First-principles data

crystal & space group & case & functional & remark & result \\
\hline
Nb_Al defect 4.4 Å beneath the Al/Ir-terminated (110) surface of IrAl & - & - & RPBE on rescaled rev-vdW-DF2 geometries & the same calculation in rev-vdW-DF2 missed its lab check on pure metals & substitution energy (Nb taken from solid Nb, Al returned to solid Al) 1.54 eV \\
melt-quenched amorphous InGaZnO4 (quench rate 270 K/ps) & - & Zn atom (bonded to 3 O; to 4 O without the defect; 3.05 Å from the defect) at an O vacancy holding one H (charge +1; as H on metal; the missing O was bonded to 2 In and 2 Zn; nearest metals In at 1.9 Å, In at 2.4 Å, Zn at 2.8 Å, Zn at 2.8 Å and Zn at 3.0 Å) & HSE06 on r²SCAN geometries & such values missed their lab check; a learned potential made the glass & quadrupole coupling C_Q of ⁶⁷Zn 56.3 MHz \\
NbN & P-6m2, #187 & Mo impurity, Δμi ≤ 0 and vacancy E_f ≥ 0 as the only bounds on the rich limits, no limits from other compounds & RPBE on r²SCAN geometries & the same calculation in r2SCAN missed its lab check & equilibrium activation energy of diffusion by Nb vacancies, from its most stable site (Nb-rich) 6.09 eV; equilibrium activation energy of diffusion by Nb vacancies, from its most stable site (N-rich) 4.18 eV \\
a Si vacancy near the interface of Si3N4 on Si(001) & - & 3.8 Å into the Si from interface 2, at a site bonded to 4 Si, Fermi level at the VBM of Si, against Si & r²SCAN & one site in one model; includes a wider rearrangement of the stack; not checked against measurements & formation energy (charge 0) 3.10 eV; formation energy (charge -1) 3.57 eV; formation energy (charge -2) 4.59 eV \\